Calculated properties

| Compound | Symmetry | System | Method | Remark | Result |
|---|---|---|---|---|---|
| AlBN2 | Pmc21 | biaxially strained by -3.6% in the (100) plane, cell otherwise fixed | PET-OMat-S (machine-learned potential) | - | energy relative to the unstrained structure 48.72 meV atom⁻¹; mean in-plane normal stress in the tension-positive convention -28.54 GPa |
| B3 ZnO | - | under +3.38% shear between [001] and [110] | PBEsol+D3(BJ) | - | energy relative to the unstrained structure 2.564 meV atom⁻¹; shear stress 2.072 GPa |
| Fr2NbOF5 | I4mm | -1.5% uniaxial strain along [100] | PBEsol | - | energy relative to the unstrained structure 0.202 meV atom⁻¹; σ_uniaxial (tensile > 0) -0.184 GPa |
| TiNi5 | Cmmm | uniaxially strained by -1% along [001] | MACE-MPA-0 (machine-learned potential) | - | energy relative to the unstrained structure 0.506 meV atom⁻¹; σ_uniaxial (tensile > 0) -1.388 GPa |
| Na | Im-3m | -1.5% biaxial strain in the (111) plane | rVV10 | doubtful: the k-mesh, or the interpolation on it, may be too coarse | energy relative to the unstrained structure 1.132 meV atom⁻¹ |
| Li2TlPO4 | I-42m | -0.5% uniaxial strain along [100] | PET-MAD-S 1.6 (machine-learned potential) | - | energy relative to the unstrained structure 0.019 meV atom⁻¹; σ_uniaxial (tensile > 0) -0.142 GPa |
| MgZn2N2 | P-3m1 | -1% equibiaxial strain in (0001) | PET-OMat-S+D3(BJ) (machine-learned potential) | - | energy relative to the unstrained structure 2.004 meV atom⁻¹; mean in-plane normal stress in the tension-positive convention -3.015 GPa |
| Sn3TeSe5 | R3 | biaxially strained by +1.5% in the (0001) plane, cell otherwise fixed | LDA | - | energy relative to the unstrained structure 4.486 meV atom⁻¹; mean in-plane normal stress in the tension-positive convention 1.868 GPa |
| MgInAlSe4 | I-4 | biaxially strained by +1.5% in the (110) plane, cell otherwise fixed | PBEsol | - | energy relative to the unstrained structure 2.747 meV atom⁻¹; mean in-plane normal stress in the tension-positive convention 1.067 GPa |
| L10 VPt | - | biaxially strained by +4.5% in the (100) plane, cell otherwise fixed | PET-OMat-S (machine-learned potential) | - | energy relative to the unstrained structure 91.65 meV atom⁻¹; mean in-plane normal stress in the tension-positive convention 20.98 GPa |
| MnGaGe | P4/nmm | -3.6% equibiaxial strain in (100) | PET-OMat-S (machine-learned potential) | - | energy relative to the unstrained structure 23.44 meV atom⁻¹; mean in-plane normal stress in the tension-positive convention -7.696 GPa |
| Au | Fm-3m | +1.5% biaxial strain in the (111) plane | LDA | doubtful | energy relative to the unstrained structure 3.064 meV atom⁻¹ |
| Zn6TiO8 | Fm-3m | uniaxially strained by +0.75% along [111] | r2SCAN | - | energy relative to the unstrained structure 0.360 meV atom⁻¹; σ_uniaxial (tensile > 0) 1.490 GPa |
| Ba2HfSe4 | I4/mmm | +0.5% equibiaxial strain in (001) | PET-OMAD-S+D3(BJ) (machine-learned potential) | - | energy relative to the unstrained structure 0.583 meV atom⁻¹; mean in-plane normal stress in the tension-positive convention 0.628 GPa |
| Be4CdTe5 | I-4m2 | uniaxially strained by +0.8% along [001] | r2SCAN | - | energy relative to the unstrained structure 0.341 meV atom⁻¹; σ_uniaxial (tensile > 0) 0.551 GPa |
| alpha-Li2O | - | -1.5% equibiaxial strain in (110) | rigid-ion Morse (force field) | - | energy relative to the unstrained structure 2.623 meV atom⁻¹; mean in-plane normal stress in the tension-positive convention -3.449 GPa |
| InGa4As2Sb3 | R3m | -0.75% uniaxial strain along [0001] | PET-OMat-S (machine-learned potential) | - | energy relative to the unstrained structure 0.458 meV atom⁻¹; σ_uniaxial (tensile > 0) -0.676 GPa |
| Fr2WOCl5 | I4mm | +1% equibiaxial strain in (001) | r2SCAN | - | energy relative to the unstrained structure 0.419 meV atom⁻¹; mean in-plane normal stress in the tension-positive convention 0.156 GPa |
| Cs3Ag2Cl2Br3 | I4/mmm | uniaxially strained by +2% along [110] | PBEsol | - | energy relative to the unstrained structure 1.421 meV atom⁻¹; σ_uniaxial (tensile > 0) 0.623 GPa |
| SbS2 | C2/m | -0.5% biaxial strain in the (001) plane | LDA | - | energy relative to the unstrained structure 0.313 meV atom⁻¹; mean in-plane normal stress in the tension-positive convention -0.464 GPa |
| rutile SnO2 | - | uniaxially strained by -1.2% along [100] | optB88-vdW | - | energy relative to the unstrained structure 0.621 meV atom⁻¹; σ_uniaxial (tensile > 0) -1.284 GPa |
| α-Si3N4 | P31c | +2.25% shear strain between [0001] and [11-20] | GFN1-xTB (tight binding) | - | energy relative to the unstrained structure 1.486 meV atom⁻¹; shear stress 1.852 GPa |
| MgAg2SnS4 | P-42m | -1% biaxial strain in the (001) plane | rVV10 | - | energy relative to the unstrained structure 0.694 meV atom⁻¹; mean in-plane normal stress in the tension-positive convention -0.464 GPa |
| BaSeBr | Immm | uniaxially strained by -3% along [010] | LDA | - | energy relative to the unstrained structure 2.136 meV atom⁻¹; σ_uniaxial (tensile > 0) -0.645 GPa |
| beta-SrCN2 | R-3m | +5.4% shear strain between [11-20] and [0001] | PBEsol | - | energy relative to the unstrained structure 0.916 meV atom⁻¹; shear stress 0.349 GPa |
| BaHBrCl | Pm | +0.5% equibiaxial strain in (001) | r²SCAN+D4 | - | energy relative to the unstrained structure 0.193 meV atom⁻¹; mean in-plane normal stress in the tension-positive convention 0.223 GPa |
| Hg4Zn3Se2Te5 | R3m | +0.8% equibiaxial strain in (11-20) | PBEsol | - | energy relative to the unstrained structure 0.844 meV atom⁻¹; mean in-plane normal stress in the tension-positive convention 0.590 GPa |
| K2BeGeTe4 | I-4 | +3% equibiaxial strain in (001) | PBEsol | - | energy relative to the unstrained structure 7.756 meV atom⁻¹; mean in-plane normal stress in the tension-positive convention 1.228 GPa |
| In3AlP2As2 | P3m1 | uniaxially strained by -1.5% along [1-100] | CHGNet 0.3.0 (machine-learned potential) | - | energy relative to the unstrained structure 0.261 meV atom⁻¹; σ_uniaxial (tensile > 0) -0.370 GPa |
| Ru2IrNi2Al5 | P4mm | uniaxially strained by +3% along [100] | PET-OMat-S (machine-learned potential) | - | energy relative to the unstrained structure 6.769 meV atom⁻¹; σ_uniaxial (tensile > 0) 5.456 GPa |
| AlN | P42/mnm | uniaxially strained by -3% along [110] | MEAM (force field) | doubtful: it relaxed to a cell whose proportions differ from the given one's by over 8% | energy relative to the unstrained structure 5.082 meV atom⁻¹; σ_uniaxial (tensile > 0) -4.938 GPa |
| CdZn2SeTe2 | P2 | uniaxially strained by -1.2% along [010] | SCAN+rVV10 | - | energy relative to the unstrained structure 0.945 meV atom⁻¹; σ_uniaxial (tensile > 0) -0.830 GPa |